Computed values

At the r2SCAN+rVV10 level, the band of the Ge-Si stretch of Si bonded to three C and Ge (one mode per cell) at the reacting site after the step Ge-H* + SiMe3(NMe2) → Ge-SiMe3* + HNMe2 on Ge(100)-(2×1) with the dangling bond of each dimer atom saturated by H (1.3 nm² supercell) (remark: the product may have lower forms) shows a mean length of the bonds involved in the stretch of 2.398 Å, a Cartesian force constant of the bonded pair projected onto the bond axis of 7.9 eV/Å² and a weight of the assigned motion in the band of 67 %.

According to HSE06 on r2SCAN geometries, an In atom (bonded to 5 O; 3.91 Å from the defect) at an O vacancy with one H 2.8 Å away (charge -1; as H on metal; the missing O was bonded to 3 In; the metals nearest to the vacant site are In at 1.5 Å, In at 1.9 Å, In at 2.3 Å, In at 2.8 Å and In at 3.4 Å) in amorphous oxide of In and Zn in the atomic ratio 5:1 (remark: such values missed their lab check, which had only other elements; a learned potential made the glass; metals trap two of the electrons, and in HSE06 such forms are almost never as stable as charge +1) has a ¹¹⁵In NQCC (C_Q) of -153 MHz.